Calculated properties

compound & symmetry & case & functional & remark & ionization potential [eV] & experiment \\
\hline
Cs2PtH6 & Fm-3m & (110) surface, 12.5 Å film & HSE06@PBE & - & 5.91 & - \\
Bi2Sb2Se3Te3(0 1 0) slab & Cm & 4.2 Å film & DFT (PBE) & - & 5.15 & - \\
InAlAsSb & R3m & (11-20) surface, 8.6 Å film & DFT (PBEsol) & - & 4.95 & - \\
wurtzite CuCl(11-20) slab & - & 5.7 Å film & PW91 & - & 5.56 & - \\
WZ GaAs(11-20) slab & - & 8.0 Å film & HSE06@PBE & - & 5.53 & GaAs (F-43m): ionisation energy = 5.4 eV \\
GeSb2Te4 & R3m & sheet, 1 layer & rev-vdW-DF2 & doubtful & 5.30 & - \\
NaCl & - & (001) film, about 14 Å thick, with K for the outermost Na & DFT (PBEsol) & - & 5.57 & - \\
Al4TeSeS2 & - & sheet & BLYP+D3(BJ) & doubtful & 5.14 & - \\
C(10-11) slab & R-3 & 13.4 Å film, hydrogen-capped & DFT (PBE) & - & 3.98 & - \\
scheelite-type AgReO4(0 0 1) slab & - & 11.6 Å film & rSCAN & - & 7.43 & - \\
BiSb3Se2Te4 & Pm & sheet, 1 layer & PBE+rVV10L & - & 5.02 & - \\
HgCdSTe(11-20) slab & P3m1 & 4.4 Å film & SCAN & - & 5.78 & - \\